Calculated properties

B3LYP gives LuCo<sub>3</sub> (space group R-3m) a spin moment at the Lu site of 0.31 μ_B and a spin moment at the Co site of 1.93 μ_B.